gaseous VO(OH), name: hydroxooxovanadium by G0W0@ωB97X-D3(BJ)//ωB97X-D3(BJ) (remark: not checked against measurements) → vertical ionization energy from occupied level 1 (counted from the HOMO, degenerate levels as one) 8.6 eV, vertical ionization energy from occupied level 2 (counted from the HOMO, degenerate levels as one) 11.3 eV, vertical ionization energy from occupied level 3 (counted from the HOMO, degenerate levels as one) 11.5 eV, vertical ionization energy from occupied level 4 (counted from the HOMO, degenerate levels as one) 12.1 eV, vertical ionization energy from occupied level 5 (counted from the HOMO, degenerate levels as one) 16.7 eV, vertical ionization energy from occupied level 6 (counted from the HOMO, degenerate levels as one) 27.0 eV
TaCl₅ adsorbed on the CH₃-precovered Si-terminated TaSi₂(101̄2) surface (6.5 CH₃/nm²), 1.53 nm² cell by r²SCAN+rVV10//rev-vdW-DF2 (remark: the same calculation in rev-vdW-DF2 missed its lab check on clean surfaces; the surface itself rearranges) → adsorption energy, with more negative values meaning stronger binding -0.75 eV